DFT-LDA predicts that a 2D slab of Cu1 Ga1 I4 (C2/m) (3 layers) has an energy of cleavage of 0.15 J/m².

DFT (PBE) gives ordered Mg₀.₅Zn₀.₅O (C2/m) a lattice parameter a of 10.08 Å, a b-axis length of 3.039 Å and a c-axis lattice parameter of 5.251 Å.

optB88-vdW gives the neutral point defect V_Hf (site 1 of 2) in Hf1 Mo1 N3 Zr1 (P3m1) (48-atom cell) a N(E) within ~0.4 eV of EF of 0.365 states/eV per atom.

PBEsol+D3(BJ) gives In4Al2Ga2S3Se5 (Pm) a calculated band gap Eg of 0.81 eV.

SevenNet-0+D3(BJ) (machine-learned potential) predicts that ordered Sn₀.₅Si₀.₅O₂ (C222₁) has a bulk modulus K of 14 GPa.

MACE-MPA-0 (machine-learned potential) predicts that Be5 O6 Zn1 (P31m) has an energy relative to the composition-weighted average of BeO and ZnO in their P63mc forms of 39.19 meV per atom.

DFT (PBE) gives a (100)-cut slab of Ge2 Pt1 (about 12 Å thick) a N(E) within ~0.2 eV of EF of 0.506 states/eV per atom.

DFT (PBE) gives a marcasite-type RuSb₂(100) slab (9.0 Å film) an average nearest-neighbor distance of 2.592 Å, a distance between the top and bottom atomic planes of the slab of 8.270 Å and a minimum interatomic distance of 2.563 Å.

PBE+D3(BJ) predicts that the point defect As_Se (next to 3 Mo) in Mo1 Se4 Ti1 (P-6m2) (25% As) has a lattice parameter a of 3.378 Å, a c-axis lattice parameter of 12.15 Å, an average distance from the dopant site to its 3 nearest neighbors of 2.530 Å and an atomic volume change ΔΩ/Ω0 of -1.415 %.

HSE06@PBE predicts that an Al1 Ga1 In1 N3(11-20) slab (P3m1) (9.8 Å film) has a calculated band gap Eg of 2.06 eV.

DFT-LDA predicts that an Ag2 Na1 S4 Sb1(100) slab (I-42m) (12.1 Å film) has an electron affinity of 4.65 eV.

DFT (PBEsol) gives a sheet of AsP an electron affinity of 4.00 eV.